{"formula": "MgMnAu2", "sg": "Fm-3m, No. 225", "case": "(110) face, film thickness 6.8 Å", "xc": "r2SCAN meta-GGA", "work function Φ [eV]": 4.21}
{"formula": "Sc5Pd4Au", "sg": "P4/mmm, No. 123", "case": "(101) face, film thickness 12.8 Å", "xc": "r2SCAN+SOC", "work function Φ [eV]": 3.68}